## GeSi5 [Imm2, #44], (100) facet, 7.8 Å layer with hydrogen surface passivation
GGA-PBE results
EA: 3.50 eV

## GeZrO4 [Cmmm, #65], (100) facet, film thickness 9.8 Å
GGA-PBEsol results
EA: 6.92 eV

## rock-salt NaCl, (110) facet, film thickness 4.0 Å
GGA-PBE results
EA: 1.99 eV
experiment: NaCl (rock salt, Fm-3m): electron affinity = 0.5 eV (single crystal, from lowering of Na work function at Na colloids in NaCl, photoconductivity versus photoemission threshold)

## CdGePAs [R3m, #160], (11-20) facet, film thickness 8.2 Å
DFT-LDA results
EA: 4.79 eV

## InAlPSb [R3m, #160], (11-20) facet, film thickness 6.5 Å
HSE06@PBE results
EA: 4.44 eV

## Sc2BiSbSe4Te2 [Cm, #8], ultrathin sheet, 1 monolayer
vdW-DF-cx results
remark: doubtful
EA: 3.33 eV

## Ca2Zn2S3Se [P3m1, #156], (11-20) facet, film thickness 8.3 Å
DFT-LDA results
EA: 3.17 eV

## hafnium(IV) oxide (HfO2) [Pbca, #61], (001) facet, film thickness 5.1 Å
GGA-PBEsol results
EA: 4.30 eV
experiment: HfO2 (phase not stated): electron affinity = 2.7 eV

## HgZnS2 [P3m1], (11-20) surface, 7.9 Å film
GGA-PBE results
EA: 4.32 eV

## w-boron nitride [P63mc, #186], (10-10) facet, film thickness 13.3 Å
GGA-PBEsol results
EA: 2.73 eV
experiment: BN (cubic, F-43m): electron affinity = -0.3 eV

## chalcopyrite CdGeP2 [I-42d], (110) surface, 8.1 Å film
HSE06@PBE results
EA: 4.21 eV
experiment: CdGeP2 (chalcopyrite, I-42d): electron affinity = 3.98 eV

## In3PSb2 [Imm2, #44], (010) facet, film thickness 20.1 Å
r2SCAN meta-GGA results
EA: 4.20 eV

## Mg2CdO3 [Immm, #71], (010) facet, film thickness 8.9 Å
HSE06@PBE results
EA: 2.85 eV

## MoSeTe [P-3m1, #164], ultrathin sheet, 3 monolayers
rev-vdW-DF2 results
remark: doubtful
EA: 3.90 eV

## Mg3ZnO4 [R-3m], (11-20) surface, 7.5 Å film
GGA-PBE results
EA: 3.38 eV

## InGa2P2As [Imm2], (100) surface, 8.1 Å film
GGA-PBE results
EA: 3.87 eV

## Al2NP [P3m1, #156], (11-20) facet, film thickness 8.6 Å
HSE06 hybrid DFT results
EA: 3.50 eV

## TiSnTeSSe2, ultrathin sheet
r2SCAN meta-GGA results
EA: 5.59 eV

## InSb3Se3Te3, ultrathin sheet
GGA-PBEsol results
remark: doubtful
EA: 4.85 eV

## gallium monophosphide (GaP), (110)-oriented film, approximately 10 Å thick, with As on the outermost P sites
PBE+D3(BJ) results
EA: 3.99 eV

## Sr2F3Cl [R3m, #160], (11-20) facet, film thickness 8.3 Å
GGA-PBE results
EA: 1.42 eV

## rock-salt magnesium monosulfide, (110) facet, film thickness 5.5 Å
PW91 results
EA: 3.93 eV

## CuPt-type InGaAs2, (11-20) facet, film thickness 8.3 Å
HSE06 hybrid DFT results
EA: 3.59 eV

## zinc-blende SiGe [F-43m], (110) surface, 7.9 Å film, hydrogen-capped
WC results
EA: 3.31 eV

## bismuth selenide chloride (BiSeCl) [Pnma, #62], (001) facet, film thickness 15.0 Å
HSE06@PBE results
EA: 4.00 eV

## GdFeO3-type barium zirconium trisulfide, (100) facet, film thickness 10.6 Å
GGA-PBEsol results
EA: 4.88 eV

## In3GaP2As2 [Cm, #8], (010) facet, film thickness 8.3 Å
GGA-PBE results
EA: 3.92 eV

## rock-salt caesium fluoride [Fm-3m, #225], (110) facet, film thickness 10.5 Å
HSE06@PBE results
EA: 0.69 eV

## Na2CdSnS4 [I-42m, #121], (001) facet, film thickness 16.4 Å
r2SCAN meta-GGA results
EA: 5.53 eV

## HfSSe [P-3m1], sheet, 4 layers
PBE+D3(BJ) results
EA: 5.10 eV

## SnF4 [I4/mmm], sheet, 3 layers
DFT-LDA results
EA: 7.47 eV

## Al2TeSe, As-on-Te substitution (site 3 of 3) in a sheet, 11.1% As substitution
GGA-PBE results
EA: 5.01 eV